{"compound": "V4N3", "space_group": "I4/mmm", "method": "r²SCAN", "mass per unit volume [g/cc]": 6.193, "⟨d_NN⟩ [angstrom]": 2.010, "lattice parameter a [angstrom]": 4.067, "c lattice constant [angstrom]": 7.969, "mean first-shell distance at the V site [angstrom]": 2.025}
{"compound": "Co6Pd2SiGe3", "space_group": "P3m1", "method": "GGA-PBEsol", "mass per unit volume [g/cc]": 9.394, "⟨d_NN⟩ [angstrom]": 2.362, "lattice parameter a [angstrom]": 3.960, "c lattice constant [angstrom]": 10.57, "mean first-shell distance at the Pd site [angstrom]": 2.738}
{"compound": "NiTeBr", "space_group": "C2/m", "method": "r2SCAN+D3(BJ)", "mass per unit volume [g/cc]": 6.509, "⟨d_NN⟩ [angstrom]": 2.531, "lattice parameter a [angstrom]": 12.94, "b-axis lattice constant [angstrom]": 3.596, "c lattice constant [angstrom]": 6.559, "lattice parameter β (conventional cell) [°]": 117.2}
{"compound": "Ta₂MoO₈", "space_group": "Cmm2", "method": "r²SCAN", "mass per unit volume [g/cc]": 6.377, "⟨d_NN⟩ [angstrom]": 1.877, "lattice parameter a [angstrom]": 3.792, "b-axis lattice constant [angstrom]": 20.64, "c lattice constant [angstrom]": 3.898, "Ta-site bond length averaged over the 5 nearest neighbours [angstrom]": 1.951}
{"compound": "Mg₄ScAg₅", "space_group": "P4/mmm", "method": "r²SCAN", "mass per unit volume [g/cc]": 6.160, "⟨d_NN⟩ [angstrom]": 2.868, "lattice parameter a [angstrom]": 3.306, "c lattice constant [angstrom]": 16.81, "Sc-site bond length averaged over the 12 nearest neighbours [angstrom]": 3.067}
{"compound": "ZrPd₂Sb", "space_group": "P6₃/mmc", "method": "r²SCAN", "mass per unit volume [g/cc]": 9.458, "⟨d_NN⟩ [angstrom]": 2.750, "lattice parameter a [angstrom]": 4.450, "c lattice constant [angstrom]": 8.720, "Pd-site bond length averaged over the 11 nearest neighbours [angstrom]": 2.880}
{"compound": "In₅AlN₆", "space_group": "Pm", "method": "HSE", "mass per unit volume [g/cc]": 6.514, "⟨d_NN⟩ [angstrom]": 2.062, "lattice parameter a [angstrom]": 5.985, "b-axis lattice constant [angstrom]": 3.446, "c lattice constant [angstrom]": 8.467, "lattice parameter β (conventional cell) [°]": 90.00}
{"compound": "Hg2STe", "space_group": "Pmc21", "method": "GGA-PBEsol", "mass per unit volume [g/cc]": 7.804, "⟨d_NN⟩ [angstrom]": 2.623, "lattice parameter a [angstrom]": 4.385, "b-axis lattice constant [angstrom]": 7.566, "c lattice constant [angstrom]": 7.193, "Hg-site bond length averaged over the 4 nearest neighbours [angstrom]": 2.691}